Task: estimate the r²SCAN result for the (1 1 1) Ga₂RhRu surface (Fm3̄m, #225) (top layer Rh, then Ga and, on the other side, top layer Ga, then Ru).
Answer: avg. surface energy γ_s 2.28 J m⁻² and mean tensile surface stress averaged over in-plane directions 2.2 N/m

Task: estimate the r²SCAN result for the (0001) surface of Y3Mg3Ir2Pt (P-62m) (ending in Mg3Ir2 over Y3Pt and, on the other side, ending in Y3Pt over Mg3Ir2).
Answer: avg. surface energy γ_s 1.33 J m⁻² and mean tensile surface stress averaged over in-plane directions 1.1 N/m